{"formula": "Zr4N4TeSe", "sg": "C2/m", "xc": "DFT (r2SCAN)", "avg. distance from Se to its 12 NNs [Å]": 3.153, "avg. distance from Te to its 12 NNs [Å]": 3.167}